First-principles data

compound  symmetry  case  functional  remark  result
rutile GeO2  P42/mnm  Os on Ge's site, charge +1, spin 3/2, about D2h symmetry  PBEsol on HSE06 geometries  the ground state is unsure; not a gapped ground state in this method  combined contribution of all germanium atoms to the net spin magnetisation 0.08 electrons; combined contribution of all oxygen atoms to the net spin magnetisation 1.09 electrons; combined contribution of all osmium atoms to the net spin magnetisation 1.83 electrons
reaction AlH3(N(CH3)3)* → AlH3* + N(CH3)3* on Al/Sc-terminated Al3Sc(111) precovered with 2.5 Me-amd per nm²  -  2.03 nm² cell, Me-amd: N,N'-dimethylacetamidinate  RPBE//rev-vdW-DF2  the layer rearranges into a higher form than its reference, and a lower one may exist; it may split as it lands; only an estimate, as no saddle converged; the reactant is unbound in this method, so this means little  E$_{a}$ from the adsorbed reactant 0.24 eV
AlGaSSe$_{2}$ monolayer (α-In$_{2}$Se$_{3}$ type, Se-Al-S-Ga-Se bottom to top)  -  reversed form (fourfold metal on top), relaxed cell, vs. polar form with fourfold metal at bottom  r2SCAN  not checked against measurements; the polar form is unstable  energy relative to the polar phase -308.45 meV per 5-atom cell
rock salt GaN with Li on 8.33% of the cation sites and Zr on 16.7% of the cation sites  -  stress-free, one quasi-random Ga36Zr8Li4N48 cell  LDA  the same calculation in r2SCAN+rVV10 missed its lab check  energy difference from the wurtzite phase, E − E$_{wurtzite}$ 437.9 meV per formula unit
Ge (Fd-3m) with V on 1.56% of the Ge sites (6.8×10²⁰ cm⁻³)  -  periodic array of neutral dopants, at the undoped r2SCAN lattice, no spin-orbit coupling, conduction band edge taken at L  TASK on r2SCAN geometries  the same calculation in HSE06 missed its lab check; the band edge that is followed isn't the host's outermost in this method  calculated change in E$_{g}$ with doping (host-like valence edge to host-like conduction edge) 0.184 eV
CH$_{3}$CH$_{2}$OH on acac-precovered Ir(111) (3.1 acac/nm²)  -  1.61 nm² cell, acac: acetylacetonate  rev-vdW-DF2  the layer has a lower arrangement that the search missed; the search may have missed a lower arrangement of the layer  shortest O–Ir bond length between adsorbate and surface 2.25 Å; maximum C-H bond length within the adsorbate 1.11 Å; intra-adsorbate C–C bond length 1.51 Å; adsorbate C–O bond length 1.45 Å; adsorbate O–H bond length 1.00 Å
RhAl (rhodium aluminide)  #221  V_Al–S complex, S with 8 Rh and 5 Al neighbors, incl. vacancy formation, μ_S from H$_{2}$S with H$_{2}$ released, μ_Al from pure Al  PBEsol on rescaled r2SCAN geometries  not checked against measurements  heat of solution without zero-point correction 3.84 eV; solution energy including r2SCAN zero-point energy 3.74 eV
N on O's site with added H near the interface of amorphous HfO2 on amorphous In2O3  -  5.5 Å into the amorphous In2O3 from interface 1  r2SCAN  one site in one model; includes a wider rearrangement of the stack; an unsure charge correction; the passivant doesn't stay bonded at the defect; a nearby site is lower; a lower state of another sort isn't counted; not checked against measurements  E$_{b}$(H) at constant q = +5 (vs. free H atom, E$_{b}$ > 0 means bound) 2.32 eV